Compound & Space group & System & Theory & Remark & Surface energy σ [J/m^2] \\
\hline
(010) ordered AlP$_{0.25}$As$_{0.75}$ surface & Cm & 9.9 Å film & LDA & doubtful: it includes the strain energy of another functional's geometry & 0.9 \\